DFT results

Task: estimate the PBE result for Ir2RhCoAl4 (P4/mmm, tetragonal).
Answer: density of states within about 0.2 eV of the Fermi level 0.248 states/eV per atom, spin polarisation near the Fermi level 31.87 % and largest spin moment on one atom 0.592 μB

Task: estimate the GW (G0W0 from PBEsol) result for RbSbF6 (R-3, rhombohedral) (ε_biax = +2.4% in the (10-10) plane, all other strains zero).
Answer: computed smallest direct gap 9.498 eV